Calculated properties

Calculations on the reaction O-H* + TiI4 → O-TiI3* + HI at a full inhibitor layer of (dimethylamino)trimethylsilane (bound by SiMe3(NMe2) + H* → SiC3H9* + C2H7N; 2.8 per nm²) on amorphous SiO2 with 4.1 OH per nm² (1.45 nm² cell) with r2SCAN+rVV10 (remark: one patch of a glass that a learned potential made; the slab has a lower form) yield a Bader charge of the reacting O atom at the transition state of -1.44 e, a Bader charge of the reacting H atom at the transition state of 0.47 e, a Bader charge of the reacting Ti atom at the transition state of 1.79 e and a Bader charge of the reacting I atom at the transition state of -0.48 e. Calculations on the reaction O-[C3H9Si]* + Y(MeCp)3 → O-Y(MeCp)2* + [C3H9Si]MeCp (Y(MeCp)3 = tris(methylcyclopentadienyl)yttrium) at a full inhibitor layer of (dimethylamino)trimethylsilane (bound by SiMe3(NMe2) + H* → SiC3H9* + C2H7N; 2.5 per nm²), less one molecule per cell, on OH-terminated amorphous HfO2 (6.7 OH nm⁻²) (1.19 nm² cell) with r2SCAN+rVV10 (remark: a spectator ligand has slipped on or left its metal; one patch of a glass that a learned potential made) yield a Bader charge of the reacting O atom at the transition state of -1.40 e, a Bader charge of the reacting Si atom at the transition state of 2.87 e, a Bader charge of the reacting Y atom at the transition state of 2.06 e and a Bader charge of the reacting C atom at the transition state of -0.50 e. Calculations on the reaction Mo(PhEt)2 → C16H19Mo* + H* (by C-H scission; Mo(PhEt)2 = bis(ethylbenzene)molybdenum) on amorphous MoO3 with 4.1 OH per nm² (a model of molybdenum's native oxide) (1.46 nm² cell) with r2SCAN+rVV10 (remark: one patch of a glass that a learned potential made) yield a Bader charge of the reacting O atom at the transition state of -1.09 e, a Bader charge of the reacting Mo atom at the transition state of 2.76 e, a Bader charge of the reacting C atom at the transition state of -0.32 e and a Bader charge of the reacting H atom at the transition state of 0.60 e. Calculations on the reaction RuO4 → RuO3* + O* at a full inhibitor layer of (dimethylamino)dimethyl(octyl)silane (bound by SiMe2(nOct)(NMe2) → SiC12H28N* + ½ H2; 1.9 per nm²), less one molecule per cell, on Ru (0001), bare (1.57 nm² cell) with r2SCAN+rVV10 (remark: the reference layer relaxed to a lower form) yield a Bader charge of the reacting O atom at the transition state of -0.92 e. Calculations on the reaction O-H* + Hf(NMe2)4 → O-Hf(NMe2)3* + HNMe2 (Hf(NMe2)4 = tetrakis(dimethylamido)hafnium) at a full inhibitor layer of acetylacetone (enol) (bound by Hacac + OH* → C5H7O2* + H2O; 2.5 per nm²), less one molecule per cell, on disordered RuO2 layer on Ru(0001), with 3.8 OH per nm² (a model of ruthenium's native oxide) (1.57 nm² cell) with r2SCAN+rVV10 (remark: an unconfirmed saddle; one patch of a glass that a learned potential made; other bonds change too) yield a Bader charge of the reacting O atom at the transition state of -0.94 e, a Bader charge of the reacting H atom at the transition state of 0.43 e, a Bader charge of the reacting Hf atom at the transition state of 2.54 e and a Bader charge of the reacting N atom at the transition state of -1.14 e. Calculations on the reaction Mo(CO)6 → Mo(CO)5* + CO on ZnO(0001) (wurtzite, hydroxylated, bridging OH 5.6/nm²) (1.08 nm² cell) with r2SCAN+rVV10 (remark: the polar slab has an unscreened field) yield a Bader charge of the reacting O atom at the transition state of -1.23 e, a Bader charge of the reacting Mo atom at the transition state of 1.49 e and a Bader charge of the reacting C atom at the transition state of 1.12 e. Calculations on the reaction O-[C6H11]* + HfCl4 → O-HfCl3* + [C6H11]Cl at a full inhibitor layer of 3-hexyne (bound by hexyne + H* → C6H11*; 2.8 per nm²) on model native oxide of Cu: Cu2O(100), bridging OH coverage 5.6 per nm² (1.43 nm² cell) with r2SCAN+rVV10 (remark: an unconfirmed saddle) yield a Bader charge of the reacting O atom at the transition state of -1.17 e, a Bader charge of the reacting C atom at the transition state of 0.14 e, a Bader charge of the reacting Hf atom at the transition state of 2.57 e and a Bader charge of the reacting Cl atom at the transition state of -0.16 e. With r2SCAN+rVV10, we obtain for the reaction Ru(chd)(CO)2* + H2 → Ru(chd)(CO)2(H2) (which leaves the surface) on β-Si3N4(0001) with 6.0 OH and 6.0 NH per nm², carrying the product of Ru(chd)(CO)3 → Ru(chd)(CO)2* + CO (1.50 nm² cell) (remark: the reference surface relaxed to a lower form; the slab has a lower form) a Bader charge of the reacting O atom at the transition state of -1.48 e and a Bader charge of the reacting Ru atom at the transition state of 0.78 e. With r2SCAN+rVV10, we obtain for the reaction C6H11O* + H2 → C6H12O + H* at a full inhibitor layer of 3-hexyne (bound by hexyne + H* → C6H11*; 2.8 per nm²) on OH-covered wurtzite CoO(0001) (5.7 bridging OH/nm²) as a model for the native oxide on Co (1.40 nm² cell) a Bader charge of the reacting O atom at the transition state of -1.21 e and a Bader charge of the reacting C atom at the transition state of -0.18 e. With r2SCAN+rVV10, we obtain for the reaction Mo(CO)2(NO)* + H2 → MoH(CO)2(NO)* + H* (with that H on an atom that held the fragment) on hydroxylated monoclinic ZrO2(-111), with 4.5 bridging OH per nm², carrying the product of O-H* + Mo(MeCp)(CO)2(NO) → O-Mo(CO)2(NO)* + MeCpH (1.33 nm² cell) (remark: the reference surface relaxed to a lower form) a Bader charge of the reacting O atom at the transition state of -1.23 e and a Bader charge of the reacting Mo atom at the transition state of 1.72 e. Calculations on the reaction Ru(EtCp)* + H2 → RuH(EtCp)* + H* (with that H on an atom that held the fragment) on amorphous Al2O3 with 7.2 OH per nm², carrying the product of O-H* + Ru(EtCp)(NC4H4) → O-Ru(EtCp)* + pyrrole (1.11 nm² cell) with r2SCAN+rVV10 (remark: one patch of a glass that a learned potential made; the precursor's own reaction is doubtful; the reference surface relaxed to a lower form; the slab has a lower form) yield a Bader charge of the reacting O atom at the transition state of -1.57 e and a Bader charge of the reacting Ru atom at the transition state of 0.73 e. Calculations on the reaction C6H5* + H2O → C6H6 + OH* at a full inhibitor layer of C6H6 (bound by C6H6 → C6H5* + ½ H2; 2.7 per nm²) on W (110), bare (1.48 nm² cell) with r2SCAN+rVV10 yield a Bader charge of the reacting O atom at the transition state of -1.21 e and a Bader charge of the reacting H atom at the transition state of 0.47 e. Calculations on the reaction Ru(C5H5)* + H2 → RuH(C5H5)* + H* (with that H on an atom that held the fragment) on amorphous Ta2O5 with 4.7 OH per nm², carrying the product of O-H* + RuCp2 → O-Ru(C5H5)* + CpH (1.27 nm² cell) with r2SCAN+rVV10 (remark: one patch of a glass that a learned potential made; the slab has a lower form) yield a Bader charge of the reacting O atom at the transition state of -1.25 e and a Bader charge of the reacting Ru atom at the transition state of 0.74 e.